Simulation summary

At the LDA level, Au2InSn (P4/mmm) (on the lattice of Au2AgSn) shows an electronic DOS in a window of about ±0.2 eV centered on the Fermi energy of 0.395 states/eV per atom. According to r2SCAN, orthorhombic HfTiNi₂Si₂ (Amm2) has an electronic DOS in a window of about ±0.2 eV centered on the Fermi energy of 0.521 states/eV per atom.